m-hafnium(IV) oxide, N atom occupying an O lattice site, on O bonded to 3 Hf at 2.08 Å on average, magnetization 0 μB per cell at charge +3 and 1 μB per cell at charge +2, not the lowest-energy form at charge +2
functional: DFT (r2SCAN)
remark: one charge is never the lowest (negative U); a lower electronic state was found; the carrier changes its orbital on the way; one vibration describes it poorly; from an extrapolated curve; such barriers missed their lab check, and real ones can be far lower
classical capture barrier from the configuration-coordinate curves (electron capture at charge +3): 0.00 eV

β-trisilicon tetranitride, Se atom occupying a N lattice site, on N bonded to 3 Si at 1.74 Å on average, magnetization 0 μB per cell at charge +1 and 1 μB per cell at charge 0, not the lowest-energy form at charge 0
functional: HISS
remark: one charge is never the lowest (negative U); from an extrapolated curve; such barriers missed their lab check, and real ones can be far lower
classical capture barrier from the configuration-coordinate curves (electron capture at charge +1): 0.00 eV
Marcus capture barrier (electron capture at charge +1): 0.01 eV
Marcus capture barrier (hole capture at charge 0): 1.89 eV